Calculated properties

DD-PBE0 on HSE06 geometries predicts that a F–F defect pair (F$_{\mathrm{O}}$–F$_{\mathrm{O}}$) in ordered Hf$_{0.5}$Zr$_{0.5}$O$_{2}$ (Pc) (polar orthorhombic phase, Hf and Zr in alternate (001) planes, charge -1, spin 1/2, on the O site with 1 Hf and 2 Zr at a mean 2.11 Å and the O site with 1 Hf and 2 Zr at a mean 2.11 Å, about C1 symmetry, nucleus: Hf with 7 O at 2.04 to 2.26 Å, 5.79 Å from the atom with the most spin) (remark: hardly checked against measurements for such a metal; this charge is never the stable one; the isotropic part lacks core polarization) has a Hf-177 isotropic HFCC of 18.7 MHz and an axial part (A∥ − A$_{iso}$)/2 of the ¹⁷⁷Hf hyperfine tensor of 0.50 MHz.
DD-PBE0 on HSE06 geometries gives an Al–Sc defect pair (Al$_{\mathrm{Hf}}$–Sc$_{\mathrm{Hf}}$) in monoclinic hafnium dioxide (charge -1, spin 1/2, about C1 symmetry, nucleus: Hf with 7 O at 2.03 to 2.29 Å, 2.12 Å from the atom with the most spin) (remark: this charge is never the stable one; the isotropic part lacks core polarization) a Hf-177 isotropic HFCC of -22.5 MHz and an axial part (A∥ − A$_{iso}$)/2 of the ¹⁷⁷Hf hyperfine tensor of 0.74 MHz.
PBEsol on HSE06 geometries gives a Ti–vacancy defect pair (Ti$_{\mathrm{Hf}}$–V$_{\mathrm{Si}}$) in HfSiO$_{4}$ (hafnium(IV) silicate) (I4$_{1}$/amd) (charge -3, spin 1/2, about Cs symmetry, nucleus: Hf with 8 O at 1.92 to 2.36 Å, 4.5 Å from the atom with the most spin) (remark: the isotropic part lacks core polarization) a Hf-177 isotropic HFCC of 12.9 MHz and an axial part (A∥ − A$_{iso}$)/2 of the ¹⁷⁷Hf hyperfine tensor of 1.67 MHz.
PBEsol on HSE06 geometries predicts that Ge on Al's site next to Hf on Al's site in α-Al2O3 (R-3c) (charge +1, spin 1/2, about C3 symmetry, nucleus: Hf with 6 O at 2.03 to 2.06 Å, part of the defect, 2.78 Å from the atom with the most spin) (remark: this charge is never the stable one; the isotropic part lacks core polarization) has a Hf-177 isotropic HFCC of -9.62 MHz and an axial part (A∥ − A$_{iso}$)/2 of the ¹⁷⁷Hf hyperfine tensor of 0.62 MHz.